Calculated properties

BaAl4Sb2O12 (space group I4/m), (101) surface, ending in Al over 2 O, from the bulk band edges / DFT-r2SCAN / electron affinity: 2.0 eV